Simulation summary

[r²SCAN+rVV10] orthorhombic As2 B3 In1 N2 (Imm2): calculated band-gap energy = 0.63 eV